Computed values

We ran r²SCAN+SOC on HfZr3Mo4Si4 (space group Pm) (remark: doubtful: it includes the strain energy of another functional's geometry) and found that its energy of mixing from HfMoSi and ZrMoSi in the Pnma structure is 0.778 meV/atom.